Calculated properties

Task: estimate the HSE06 hybrid DFT result for an arsenic substitutional on oxygen (AsO) in monoclinic Ga$_2$O$_3$ (most favourable atomic arrangement for each defect charge) (remark: not checked against measurements).
Answer: relaxation volume in charge state +1 with the Fermi level at the valence band maximum 18.0 Å3, relaxation volume at charge +1, Fermi level at the bottom of the conduction band 25.4 Å3, change in formation energy per unit tensile biaxial strain in the (001) plane for charge state +1 with the Fermi level at the valence band maximum -430 meV/% and slope of defect formation energy vs. tensile strain, uniaxial stress along [100], charge +1, Fermi level at the valence band edge -127 meV/%

Task: estimate the rev-vdW-DF2 result for an adlayer of AlCl on Mo(321) (1.11 nm² cell).
Answer: eΦ at an adsorbate coverage of 0.9 per nm² 4.39 eV, average Bader charge per adsorbate at a coverage of 0.9 nm⁻² 0.06 e, eΦ at an adsorbate coverage of 1.8 per nm² 4.33 eV, average Bader charge per adsorbate at a coverage of 1.8 nm⁻² 0.05 e, eΦ at an adsorbate coverage of 2.7 per nm² 4.28 eV and average Bader charge per adsorbate at a coverage of 2.7 nm⁻² 0.04 e

Q: What does RPBE//PBE0-D3(BJ) give for the gas-phase reaction CH3C(CH2)NC(CH3)NCCH2 → CH3C(CH2)NCCH3 + CH2CN (remark: not checked against measurements)?
A: The reaction enthalpy Δ$_r$H at T = 298 K is 195.6 kJ mol⁻¹.

Task: estimate the r2SCAN on HSE06 geometries result for a nitrogen interstitial (N$_{i}$) in monoclinic ZrO$_2$ (space group P2$_1$/c, No. 14) (charge +2, spin 1/2, about C1 symmetry, nucleus: Zr with 7 O at 2.02 to 2.26 Å and 1 N at 2.61 Å, 2.61 Å from the atom with the most spin) (remark: the isotropic part lacks core polarization; in a test radical the isotropic part was over 25% off the all-electron value).
Answer: ⁹¹Zr anisotropic hyperfine coupling constant b (A∥ = a + 2b) -0.95 MHz

Q: What does HSE06 on r2SCAN+rVV10 geometries give for monoclinic (P21/c) Hf0.5Zr0.5O2 with La on 6.25% of the cation sites and Ta on 6.25% of the cation sites (clamped to the polar phase's (001) plane at -2% biaxial strain, in its own lowest orientation, one quasi-random Hf14Zr14La2Ta2O64 cell) (remark: not checked against measurements)?
A: The computed band gap (counting any defect levels) is 5.15 eV.

Task: estimate the LAK on r2SCAN geometries result for an O atom (neighbours Zn at 1.96 Å (which has 4 O), In at 2.04 Å (5 O), In at 2.10 Å (6 O); 2.44 Å from the defect) at interstitial H (charge 0; as H on metal; nearest metals Zn at 1.7 Å, In at 2.6 Å, In at 2.7 Å, Zn at 3.0 Å and Ga at 3.0 Å) in amorphous 3:1:2 indium-gallium-zinc oxide (remark: a learned potential made the glass; the structure isn't a minimum in HSE06; this form is never the stable one in HSE06).
Answer: ¹⁷O a$_{iso}$ -58.2 MHz, ¹⁷O hyperfine coupling A$_{xx}$ (smallest-magnitude principal value) -43.0 MHz, ¹⁷O hyperfine coupling A$_{yy}$ (intermediate-magnitude principal value) -43.3 MHz and largest-magnitude principal value of the ¹⁷O hyperfine tensor -88.4 MHz

Task: estimate the r2SCAN+rVV10 result for the polar Pca2₁ phase of ZrO$_2$ with 3.12 cat.% Ti (0 GPa, Zr$_{31}$TiO$_{64}$ quasirandom supercell, single configuration).
Answer: cell volume per cation 33.75 Å3 and average anion off-centering along the polar direction, relative to the fluorite sites 0.285 Å

Task: estimate the r2SCAN meta-GGA result for an O atom (bonded to 2 Ga and 2 Zn; 2.75 Å from the defect) at an O vacancy (charge +2; the missing O was bonded to 1 In and 2 Ga; nearest metals Ga at 2.3 Å, In at 2.3 Å, Ga at 2.8 Å, Ga at 3.2 Å and Ga at 3.2 Å) in amorphous 1:3:2 indium-gallium-zinc oxide (remark: such values missed their lab check; a learned potential made the glass).
Answer: ¹⁷O quadrupolar coupling constant C_Q -2.46 MHz and EFG asymmetry parameter η 0.57

Q: What does rev-vdW-DF2 give for CuO(dmap) adsorbed on Cu(111) (dmap: 1-dimethylamino-2-propoxide) (remark: this method missed its lab check)?
A: The formation energy E$_f$ with respect to solid copper and gaseous CH$_4$, H$_2$O, NH$_3$ and H$_2$ is 4.65 eV.

Task: estimate the DD-PBE0 on r2SCAN+rVV10 geometries result for rutile-phase TiO$_2$ ((101)-oriented film under 0% biaxial strain, space group P42/mnm) (remark: not checked against measurements).
Answer: computed band gap 3.00 eV

Q: What does r2SCAN+rVV10 give for an S atom (in C7H12HfNS; bonded to H and Hf; accepting an H bond from O, donating an H bond to O) of the adsorbed product of the step O-Hf(C5H5)(NMe2)2* + H2S → O-Hf(C5H5)(NMe2)(SH)* + HNMe2 (earlier: HfCp(NMe2)3 binds at O-H and loses NMe2 as HNMe2) on α-cristobalite SiO2(101) with 4.9 single silanols per nm² (coverage 0.61 per nm²) (remark: the product may have lower forms)?
A: The length of the S–H bond is 1.35 Å, the length of the S–Hf bond is 2.47 Å, the d(H···A) of the H-bond accepted from O is 2.21 Å, the H···acceptor distance of the hydrogen bond donated to O is 2.23 Å and the height z (z = 0 at the top heavy atom of the adsorbate-free surface) is 2.2 Å.

Q: What does r2SCAN meta-GGA give for an O atom (bonded to 2 In and 1 Ga; 1.58 Å from the defect) at interstitial H (charge +1; as a hydroxyl; nearest metals In at 2.4 Å, In at 2.6 Å, In at 2.7 Å, In at 2.7 Å and Ga at 2.9 Å) in amorphous In-Ga-O with In:Ga = 2:1 (remark: not checked against measurements; a learned potential made the glass; without the cell's charged background, about 0.2 eV higher per unit of positive charge; with the core hole its sign may differ)?
A: The O 1s BE shift (initial state only) vs. mean O BE of the defect-free film is -0.14 eV and the initial-state O 1s core-level binding energy shift relative to the same atom in the defect-free structure is 0.44 eV.

Task: estimate the ωB97M(2)//PBE0-D3(BJ) result for the gas-phase reaction SiH3(OSiMe3) → SiH2 + SiMe3(OH) (remark: not checked against measurements).
Answer: reaction enthalpy ΔH$_r$ at T = 298 K 331.3 kJ mol⁻¹

Task: estimate the r2SCAN + spin-orbit coupling result for Pd1 Sr2 (space group Pnma, No. 62) (after r2SCAN structural relaxation, unit cell with b < a < c).
Answer: specific Sharvin conductance, (111) plane 0.170 ×10¹⁵ S/m²

Q: What does PBE0-D3(BJ)//ωB97X-D3(BJ) give for the gas-phase dissociative electron attachment e⁻ + InMe → In⁻ + CH3 (remark: not checked against measurements; an atom's spin-orbit lowering may be too small)?
A: The thermochemical threshold at 0 K is 1.77 eV.

Task: estimate the LAK on r2SCAN geometries result for an In atom (neighbours O at 2.10, 2.24, 2.26, 2.27, 2.31 and 2.35 Å; nearest metal Ga at 3.10 Å; 4.53 Å from the defect) at an O vacancy (charge +1; the missing O was bonded to 2 In and 1 Ga; nearest metals In at 2.0 Å, In at 2.1 Å, Ga at 2.8 Å, Zn at 3.7 Å and Ga at 3.8 Å) in amorphous 2:1:1 indium-gallium-zinc oxide (remark: not checked against measurements; a learned potential made the glass; the isotropic part lacks core polarization; this form is never the stable one in HSE06).
Answer: isotropic hyperfine interaction with the indium-115 nucleus 21.6 MHz, ¹¹⁵In hyperfine coupling tensor principal component (smallest in magnitude) 21.1 MHz, A$_{mid}$(¹¹⁵In) (hyperfine principal value of intermediate magnitude) 21.5 MHz and strongest principal hyperfine coupling to the indium-115 nucleus 22.1 MHz